delta′-NbN (space group P63/mmc)
functional: r2SCAN meta-GGA
energy width of the hyperbolic regime: 0.16 eV
chroma C*: 4
L* value: 73
red–green coordinate a*: 2
CIELAB b*: -4
smallest principal plasma frequency ħω_p: 2.91 eV

CaCu5-type lanthanum pentanickel
functional: r2SCAN meta-GGA
energy width of the hyperbolic regime: 0.00 eV
chroma C*: 4
L* value: 83
red–green coordinate a*: -1
CIELAB b*: 4
smallest principal plasma frequency ħω_p: 3.69 eV

Bi3GeSe6 (space group R3)
functional: r2SCAN meta-GGA
energy width of the hyperbolic regime: 0.00 eV
chroma C*: 5
L* value: 76
red–green coordinate a*: -4
CIELAB b*: -4
smallest principal plasma frequency ħω_p: 1.32 eV

delta-Sb2Te
functional: r2SCAN+D4
energy width of the hyperbolic regime: 0.00 eV
chroma C*: 4
L* value: 87
red–green coordinate a*: 1
CIELAB b*: -4
solar absorptance of a flat surface: 33 %

Sc2ZrCd (space group P4/mmm)
functional: r2SCAN meta-GGA
energy width of the hyperbolic regime: 0.00 eV
chroma C*: 3
L* value: 77
red–green coordinate a*: 1
CIELAB b*: 3
smallest principal plasma frequency ħω_p: 2.12 eV

GaNb4S8 (space group F-43m)
functional: r2SCAN meta-GGA
energy width of the hyperbolic regime: 0.00 eV
chroma C*: 2
L* value: 66
red–green coordinate a*: -2
CIELAB b*: 0.0
smallest principal plasma frequency ħω_p: 1.39 eV

SrBiMn2O6 (space group I4mm)
functional: r2SCAN meta-GGA
energy width of the hyperbolic regime: 0.00 eV
chroma C*: 17
L* value: 40.5
red–green coordinate a*: 15
CIELAB b*: -8
smallest principal plasma frequency ħω_p: 3.20 eV

Ti3Pt (space group Pm-3n)
functional: r2SCAN meta-GGA
energy width of the hyperbolic regime: 0.00 eV
chroma C*: 12
L* value: 83
red–green coordinate a*: -2
CIELAB b*: 11
smallest principal plasma frequency ħω_p: 3.08 eV

Hf3Si2 (space group P4/mbm)
functional: r2SCAN+rVV10
energy width of the hyperbolic regime: 0.00 eV
chroma C*: 4
L* value: 75
red–green coordinate a*: 0.00
CIELAB b*: 4
smallest principal plasma frequency ħω_p: 3.37 eV

Ti5Tl (space group R32)
functional: r2SCAN meta-GGA
energy width of the hyperbolic regime: 0.00 eV
chroma C*: 2
L* value: 81
red–green coordinate a*: -2
CIELAB b*: 2
smallest principal plasma frequency ħω_p: 1.71 eV

Cu5As2 (space group Ibam)
functional: r2SCAN+rVV10
energy width of the hyperbolic regime: 0.00 eV
chroma C*: 6
L* value: 76
red–green coordinate a*: -3
CIELAB b*: -6
smallest principal plasma frequency ħω_p: 4.74 eV

Ti2CuSb3 (space group P-4m2)
functional: r2SCAN+rVV10
energy width of the hyperbolic regime: 0.00 eV
chroma C*: 4
L* value: 75
red–green coordinate a*: 0.00
CIELAB b*: -4
smallest principal plasma frequency ħω_p: 1.77 eV